Calculated properties

compound; symmetry; system; functional; density of states within about 0.2 eV of the Fermi level [states/eV per atom]
Sn₂Al₃RuY₃; P-62m, hexagonal; (10-10) surface, 18.6 Å thick; r²SCAN+SOC; 0.402